Computed values

Ga₂ZnPt₂NiZr₃ (Amm2) / r2SCAN / interband contribution to ε2 at 0.5 eV: 24 / interband contribution to ε2 at 0.75 eV: 23 / interband contribution to ε2 at 1 eV: 29 / interband contribution to ε2 at 1.25 eV: 27 / interband contribution to ε2 at 1.5 eV: 29 / interband contribution to ε2 at 2 eV: 28
GaRh₅Zr₂ (Pbam) / r2SCAN / interband contribution to ε2 at 3 eV: 25 / interband contribution to ε2 at 5 eV: 11
CePa3O8 (R-3m) / HSE06 / calculated band-gap energy: 0.00 eV
TiScS₃ (C2/m) / r2SCAN / scandium 3d density of states at the Fermi energy per eV per scandium atom: 0.19 / titanium 3d density of states at the Fermi energy per eV per titanium atom: 0.97 / sulfur 3p density of states at the Fermi energy per eV per sulfur atom: 0.052
GaBeCuSe₃ (Cm) / r2SCAN / C44: 45.1 GPa / C55: 41.3 GPa / C66: 29.5 GPa / C15: -1.9 GPa / C25: -10.5 GPa / C35: 15.6 GPa
AuSc₄C₂As (P6̄m2) / r2SCAN / average imaginary part of the interband relative permittivity (800–2500 nm): 11
Ni₉Zr₂Mg (P4/mmm) / r2SCAN / V/N: 12.4 Å^3/atom
MnZr₃Sc₃Sb₂ (P6̄2m) / r2SCAN / heat of formation: -0.55 eV per atom
stannite SnZnAg₂S₄ / r2SCAN / energy separation ΔE to the next valence band: 0.00 eV
ZnAu₄Nb (P4/mmm) / r2SCAN / density of states at the Fermi level: 0.47 per eV per atom
Cd₂CuAgF₈ (P1̄) / r2SCAN / heat of formation: -2.01 eV per atom
Al₃Ta₅B (P6₃/mcm) / r2SCAN / ρλ product along the least favorable axis: 35.1 ×10⁻¹⁶ Ω m²